compound, symmetry, case, functional, remark, surface formation energy [J m-2]
ordered Mg0.25Cd0.75S, #215, (110) slab, r2SCAN+rVV10, -, 0.63
K3NaSn2Se, Fd-3m, (211) surface, r2SCAN+rVV10, perhaps lowered by a distortion, 0.41